Cs2Mn4Zn2O7 (P4_2/mnm)
functional: PBE+U
total magnetic moment per atom: 0.00 μB/atom

CoFe (Pm-3m)
functional: RPBE
remark: doubtful: the cells may differ in a second way, such as a distortion that only some of them made, so their differences needn't come from the stated change
total magnetic moment per atom: 2.26 μB/atom
measured: saturation moment per atom = 2.35 μB (CsCl type (B2), atomically ordered)

CoPd3Ge2 (Amm2)
functional: r²SCAN
total magnetic moment per atom: 0.35 μB/atom

rutile MoO2
functional: DFT-LDA
total magnetic moment per atom: 0.50 μB/atom

cubic LaFeO3 (Pm-3m), at 7.5 GPa
functional: HSEsol
remark: doubtful
total magnetic moment per atom: 1.00 μB/atom
measured: LaFeO3 (orthorhombic perovskite, Pnma) at ambient pressure: saturation moment per atom = 0.0088 μB (single crystal, in a saturating field, weak ferromagnetic moment of canted antiferromagnet, bulk)

Pr2TiAlO6 (R-3), +1% strain applied along the [0001] axis
functional: GGA-PBE
total magnetic moment per atom: 0.50 μB/atom

Fe2IrPd (P4/mmm), +1.6% equibiaxial strain in (001)
functional: GGA-PBE
total magnetic moment per atom: 0.00 μB/atom

CrP (P6_3/mmc), initially wurtzite
functional: GGA-PBE
total magnetic moment per atom: 0.75 μB/atom

K2NaMn2O4 (Fddd)
functional: r²SCAN
total magnetic moment per atom: 1.00 μB/atom

NaMnGeO4 (Cmcm)
functional: PBE+U
total magnetic moment per atom: 0.57 μB/atom

CuGaO2 (P-6m2)
functional: GGA-PBEsol
remark: doubtful
total magnetic moment per atom: 0.08 μB/atom

K3CoF6 (Fm-3m)
functional: AM05
total magnetic moment per atom: 0.40 μB/atom